Computed values

With HSE06, we obtain for a defect pair of an aluminum-for-hafnium substitution and a titanium-for-hafnium substitution in HfO2 in #29 (remark: the host may rearrange around Al_Hf–Ti_Hf(+1); shallow levels aren't counted) a highest stable charge state of 1 e.
With HSE06, we obtain for a defect pair of a tin-for-gallium substitution and a nitrogen interstitial in hexagonal GaN (remark: shallow levels aren't counted) a highest stable charge state of 2 e and a lowest charge at which the defect is stable of 0 e.
With HSE06, we obtain for B on C's site next to a vacancy of C in 3C-SiC in F-43m (remark: shallow levels aren't counted) a highest stable charge state of 1 e and a lowest charge at which the defect is stable of -1 e.